Simulation summary

crystal  space group  system  functional  remark  result  experiment
MnPtTe$_{2}$  Imm2, no. 44  +1.2% biaxial strain in the (001) plane  PBEsol  -  longest distance from Mn to its first shell of neighbours 2.820 Å; strain normal to the (001) plane -1.351 %  -
Gd2Zn17  R-3m  -  PBE  -  density of states within about 0.4 eV of the Fermi level 0.422 states/eV per atom; spin polarisation near the Fermi level -38.34 %; largest spin moment on one atom 6.804 μB  -
wurtzite InN  P63mc  -  PBE0  -  calculated band gap 1.35 eV  band gap 0.7 eV (300 K, direct)
Cs$_{2}$Ag$_{2}$TiSe$_{4}$  P4$_{2}$/mcm, no. 132  -  LDA  -  hole mass (harmonic mean over directions) 0.459 m_e  -
TiTaW$_{2}$N$_{4}$  P3m1, no. 156  at 4.5 GPa  PBE  -  density of states within about 0.2 eV of the Fermi level 0.500 states/eV per atom  -
Hf$_{3}$TiN$_{4}$  Pm$\bar{3}$m, no. 221  on the lattice of Hf3ZrN4  PBE  -  mean distance to the nearest neighbour 2.275 Å; mean distance from the Ti site to its 6 nearest neighbours 2.275 Å  -
SrPbHf$_{2}$O$_{6}$  Pmm2, no. 25  on the lattice of BaPbHf2O6  LAK  doubtful  hole mass (harmonic mean over directions) 1.763 m_e  -
KCu$_{4}$As$_{2}$  R$\bar{3}$m, no. 166  +1.5% biaxial strain in the (0001) plane  PBE  -  density of states within about 0.2 eV of the Fermi level 0.306 states/eV per atom; energy relative to the unstrained cell 4.232 meV/atom; mean in-plane stress, positive in tension 2.491 GPa  -
ZrTa2C3  C2/m  -  r2SCAN  -  density of states within about 0.4 eV of the Fermi level 0.269 states/eV per atom; energy relative to the P21/m order 0.484 meV/atom  -
La$_{5}$Sn$_{3}$  P6$_{3}$/mcm, no. 193  +1% biaxial strain in the (10-10) plane  PBEsol  -  volume 33.2 Å³/atom  -
B8 BeS  -  -  PBEsol  -  density 2.831 g/cm³; mean distance to the nearest neighbour 2.293 Å; lattice constant a 3.269 Å; lattice constant c 5.206 Å; shortest distance from Be to another atom 2.293 Å  BeS (cubic, F-43m): density 2.36 g/cm³ (298 K)
GaB$_{3}$N$_{2}$P$_{2}$  P3m1, no. 156  -  rev-vdW-DF2  doubtful: the gap is so narrow that the bands may be crossed or inverted  calculated band gap 0.10 eV  -